Calculations on S on O's site next to interstitial F in α-quartz SiO2 (P3221) (charge 0, spin 1/2, about C1 symmetry, nucleus: O with 2 Si at 1.61 Å, 3.26 Å from the atom with the most spin) with DD-PBE0 on HSE06 geometries yield an isotropic part of the ¹⁷O hyperfine tensor of -3.44 MHz, an A_dip(¹⁷O) (A∥ = A_iso + 2A_dip) of -1.00 MHz, a nuclear quadrupole coupling constant of ¹⁷O of -5.59 MHz and a spin density integrated over the atom's Voronoi cell of 0.008 electrons.

Calculations on the reaction Ni(iPr-dad)2(g) + 12 H2O2(g) → Ni(s) + 12 CO2(g) + 4 HCN(g) + 26 H2(g) (iPr-dad: 1,4-diisopropyl-1,4-diazabutadiene) with rev-vdW-DF2 (remark: this method missed its lab check, putting depositions too far uphill) yield an electronic energy change of the reaction, ΔE of -20.39 eV, a reaction free energy at 200 °C with each gas at 1 bar of -43.35 eV, a reaction free energy at 300 °C with each gas at 1 bar of -47.00 eV and a reaction free energy at 400 °C with each gas at 1 bar of -50.69 eV.

With r2SCAN+rVV10//rev-vdW-DF2, we obtain for the reaction Cu(hfac)(cod)* → Cu(cyclo[CH2CH2CHCHCH2CHCHCH])(hfac)* + H* on Al-terminated θ-CuAl2(001) precovered with 15.9 Al per nm² (1.83 nm² cell, cod: 1,5-cyclooctadiene, hfac: hexafluoroacetylacetonate) (remark: the same calculation in rev-vdW-DF2 missed its lab check on clean surfaces' barriers; the surface itself rearranges) an activation energy (E_a) relative to the adsorbed reactant state of 1.65 eV.

Calculations on a single Y adatom on monolayer MoTe2 with transition-state theory on rev-vdW-DF2 with r2SCAN+rVV10's prefactor (remark: the same calculation in r2SCAN+rVV10 missed its lab check on barriers; a closer site of lower spin may have been missed) yield a rate constant k_hop(25 °C) per path, easiest direction of 100000 s⁻¹, a rate constant k_hop(100 °C) per path, easiest direction of 3.1e+06 s⁻¹, a rate constant k_hop(250 °C) per path, easiest direction of 1.5e+08 s⁻¹ and a rate constant k_hop(400 °C) per path, easiest direction of 1.3e+09 s⁻¹.

With ωB97M-V//ωB97X-D3(BJ), we obtain for gaseous MoBrCl3 (remark: the singlet is spin-contaminated, so the true gap may be twice this) a ΔE(triplet → singlet) of 33.8 kJ/mol.

Calculations on an ordered monolayer of the carboxylic acid C9H18O2 (R-COOH → RCOO* + ½ H2, R = octyl) on bare WC(0001), ending in W (2-molecule cell, 5.47 molecules/nm²) with rev-vdW-DF2 (remark: this kind of calculation missed its lab check; such changes were mostly too negative) yield a work-function modification Δϕ due to the coating of -2.04 eV.

Calculations on CdTe (F-43m) (under (110)[001] shear, all other stress components relaxed) with r2SCAN meta-GGA yield an energy increase ΔE relative to the unsheared crystal at 1.4% shear strain of 0.4 meV/atom, an energy increase ΔE relative to the unsheared crystal at 3.5% shear strain of 2.7 meV/atom, an energy increase ΔE relative to the unsheared crystal at 7% shear strain of 10.8 meV/atom, an energy increase ΔE relative to the unsheared crystal at 10.5% shear strain of 24.5 meV/atom, an energy increase ΔE relative to the unsheared crystal at 14% shear strain of 44.0 meV/atom and an energy increase ΔE relative to the unsheared crystal at 17.5% shear strain of 69.8 meV/atom.

With HSE06 ΔSCF on r2SCAN+rVV10 geometries, we obtain for a Cl atom (bonded to In of the surface; accepting an H bond from O) of reacted HCl (split into Cl (on In) and H (on O)) on hydroxylated (111) surface of bixbyite-type In2O3 with a bridging OH coverage of 3.4 nm⁻² (coverage 0.56 × 10¹⁴ cm⁻²) (remark: its lab check passed, but had no case like this; other products may be lower) a Cl 2p3/2 core ionization energy (relative to the vacuum level of the surface with no adsorbate, calibrated using one experimental peak) of 202.83 eV.

With HSE06 hybrid DFT, we obtain for an In–Cu defect pair (In(Hf)–Cu(i)) in monoclinic HfO2 (charge -1, spin 1/2, about C1 symmetry, nucleus: In with 7 O at 2.16 to 2.34 Å and 1 Cu at 2.58 Å, part of the defect, 2.58 Å from the atom with the most spin) (remark: this charge is never the stable one; the isotropic part lacks core polarization) an isotropic part of the ¹¹⁵In hyperfine interaction of 17.9 MHz and an axial hyperfine parameter b for indium-115 (with A∥ = a + 2b) of -0.53 MHz.

With RPBE, we obtain for a 2-atom Fe cluster on the bare RuO2(110) surface (no reaction with the surface) (remark: the same calculation in r2SCAN+rVV10 missed its lab check; the slab's magnetism may be an artefact) a heaped or upright minus flat-lying energy difference of 1.63 eV.

With r2SCAN+rVV10, we obtain for the reaction Mg-O + H2 → Mg-H + H-O of one molecule with one Mg-O bond in vitreous MgSiO3 (at one 1.91 Å bond picked for a low transition state, with the attacked Mg bonded to 5 O, and the leaving O to 1 Si and 2 Mg at angles of 88° and 170° to the bond, before the molecule comes) (remark: a learned potential made the glass) a net atomic charge on the attacked Mg (Bader) of 1.72 e and a Bader charge on the leaving O atom of -1.64 e.

With HSEsol, we obtain for an Al–H defect pair (Al(Si)–H(i)) in sinoite (Si2N2O) (lowest formation energy configuration for each q) (remark: the supercell may bias an open shell's anisotropy; not checked against measurements) a lowest principal value of the defect elastic dipole, q = +1, Fermi energy at the valence-band maximum (expansion positive) of 0.0 eV, a P_2 (principal elastic dipole components ordered P_1 ≤ P_2 ≤ P_3, positive = expansive), q = +1, E_F = E_VBM of 0.9 eV and a largest eigenvalue of the defect force-dipole tensor at charge +1, with the Fermi level at the valence band edge (positive when the defect expands the lattice) of 3.7 eV.

With PBEsol on rescaled r2SCAN geometries, we obtain for (111) cleavage with Mn replacing Cu atoms at the fracture plane in Cu (Fm-3m) (manganese sheet concentration 18.09/nm², equivalent to 1 in each primitive planar cell, neutral supercell, split at an interlayer distance of 2.06 Å) (remark: the same calculation in r2SCAN missed its lab check) an E_seg per Mn atom (bulk → relaxed cleavage surface, negative values weaken cohesion) of 0.30 eV and a change in relaxed work of separation ΔW_sep/W_sep,0 relative to the pure crystal of 26.9 %.

Calculations on a perovskite BaZrO3 supercell of 8 formula units with 2 Ba replaced by La and another 1 Ba removed (0 K clamped monodomain response, lowest-energy atomic arrangement found, zero-stress geometry in Pm, axes a_pc ≤ b_pc ≤ c_pc) with DFT-LDA (remark: not checked against measurements; the cell is polar, so this may be a frozen ferroelectric's response) yield an effective dielectric constant along the a axis over a ±1 MV/cm field range of 52.4, a polarization change ΔP along a under 1 MV/cm applied in the dielectrically stiffer sense of 4.16 μC cm⁻², a stored energy density at 1 MV/cm along a (stiffer field polarity) of 2.04 J/cm³, a P_ind at 1 MV/cm along the more polarizable of +a and −a of 4.93 μC cm⁻² and a stored energy density ∫E dP from 0 to 1 MV/cm along a, in the softer sense of 2.55 J/cm³.

With PBE0-D3(BJ)//ωB97X-D3(BJ), we obtain for the gas-phase reaction Ir(hfac)(CO) + H2O → IrH(hfac)(OH)(CO) (hfac: hexafluoroacetylacetonate) (remark: the same calculation in ωB97M-V missed its lab check on activation energies) an enthalpy barrier at 298 K with respect to the free reactants on the singlet potential energy surface of -54.7 kJ/mol.

With HSE06 on r2SCAN geometries, we obtain for heavily doped InGaZnO4 (R3m) in which 1.4×10²¹ tellurium atoms per cm³ replace 11.1% of the indium atoms (crystal with separate Ga and Zn layers, neutral dopants in a periodic supercell, undoped r2SCAN lattice parameters, C_s site symmetry, without SOC) (remark: this method missed its lab check; another form is close in energy, and other methods may prefer it) an electron optical mass parallel to c for the rigid-band host at equal carrier concentration of 0.534 m_e and a m*_opt ⊥ c (undoped host, rigid bands, same n) of 0.424 m_e.

With HSE06 hybrid DFT, we obtain for a Si dangling bond (backed by one Ge, one O and one Si) with added NH2 near the interface of HfO2/SiO2 on Si0.5Ge0.5(001) strained to Si (0.6 Å from interface 1 into the Si0.5Ge0.5, whose upper (001) face abuts SiO2) (remark: one site in one model; the site was built around H, so may be tight; a lower structure may be missing; not checked against measurements) a reaction energy for passivation exchanging atoms with gas-phase N2 and H2, Fermi level at mid-gap of Si0.5Ge0.5, exothermic negative of -2.40 eV and a passivation ΔE (exothermic negative) for reaction with NH3 giving off 1/2 H2, Fermi level at gap center of Si0.5Ge0.5 of -1.29 eV.

Calculations on gaseous SeEt2 (name: diethylselenium) with binary-encounter-Bethe (BEB) theory on G0W0 levels//ωB97X-D3(BJ) (remark: not checked against measurements) yield an energy of the electron-impact ionisation cross-section maximum of 66 eV.

With transition-state theory with Eckart tunneling on ωB97M-V//ωB97X-D3(BJ), we obtain for the protonolysis reaction PtF6(g) + HI(g) → PtF5I(g) + HF(g) (remark: this method missed its lab check on rates; in ωB97M-V at 300 °C it's limited by collisions, so only an upper bound; one step's saddle wasn't found in DFT; overstated, as the saddle lies below the reactants; strong spin-orbit coupling is left out) a log10(k_∞/k_coll) at 100 °C of 0.0, a log10(k_∞/k_coll) at 200 °C of 0.0, a log10(k_∞/k_coll) at 300 °C of 0.0 and a log10(k_∞/k_coll) at 400 °C of 0.0.

With r2SCAN+rVV10, we obtain for the ligand transfer F* + GaCl3 → Cl* + GaFCl2, which hands Cl to a top Al atom (originally bonded to 3 O and 3 F) on fluorine-passivated α-Al2O3(0001) with 15.3 fluorine atoms per nm² (1.37 nm² surface cell) (remark: a surface atom is also pulled from its site; the product has a lower form) a length of the newly formed Cl-Al bond in the product of 2.05 Å.

With DD-r2SCAN, we obtain for an As–Cu defect pair (As(Ga)–Cu(Ga)) in zinc blende GaAs (lowest formation energy configuration for each q) a lowest principal value of the force dipole tensor at defect charge q = 0 (positive when it dilates the crystal) of -0.8 eV, an intermediate eigenvalue of the elastic dipole tensor in charge state 0 (positive for lattice expansion) of -0.8 eV and a largest principal value of the elastic dipole tensor in charge state 0 (positive for lattice expansion) of -0.7 eV.

With transition-state theory on r2SCAN+rVV10, we obtain for the reaction Ta-N + H2S → Ta-SH + H-N of one molecule with one Ta-N bond in amorphous Ta3N5 (at one 2.09 Å bond picked as typical, with the attacked Ta bonded to 5 N, and the leaving N to 4 Ta at angles of 97°, 99° and 148° to the bond) (remark: not checked against measurements; a learned potential made the glass; other bonds change too; the attacked bond doesn't fully break; no tunnelling or back reaction) a pre-exponential factor including the ZPE term at 25 °C (log10 of the value in s⁻¹) of 13.3, a pre-exponential factor including the ZPE term at 400 °C (log10 of the value in s⁻¹) of 13.2 and a pre-exponential factor including the ZPE term at 900 °C (log10 of the value in s⁻¹) of 13.2.

With r2SCAN+rVV10 + transition-state theory with a kT/h prefactor, we obtain for a Si dangling bond (backed by two Si and one Ge, a model of the Pb1 centre) near the interface of SiO2 on Si0.5Ge0.5(001) strained to Si (1.0 Å into the Si0.5Ge0.5 from interface 1, total charge 0, reaction: Si• + HF → Si-F + H) (remark: one path at one site in one model; a route with other bond changes is lower; the released atom ends up bonded, not free; not checked against measurements) a base-10 logarithm of the zero-point-corrected forward rate in s⁻¹ at 125 °C of -6.4, a base-10 logarithm of the zero-point-corrected forward rate in s⁻¹ at 400 °C of 1.7, a base-10 logarithm of the reverse rate constant (s⁻¹) including zero-point energy at 125 °C of -5.0 and a base-10 logarithm of the reverse rate constant (s⁻¹) including zero-point energy at 400 °C of 2.6.

With r2SCAN meta-GGA, we obtain for F trapped at a vacancy of C in Ti2CN (I41/amd) (F next to 6 Ti, one N atom moved from its own site to a site of C) (remark: not checked against measurements; the lowest interstitial has a host atom off its site, which may take a high barrier to reach; in the undisturbed crystal it would dissolve less, bind to vacancies much more strongly and perhaps move faster; the lone vacancy reconstructs, with one N atom moved from its own site to a site of C) a vacancy trapping energy of interstitial fluorine neglecting zero-point energy (positive when trapping is favorable) of 5.09 eV and an interstitial F–vacancy binding energy including zero-point energy (positive = attractive) of 5.10 eV.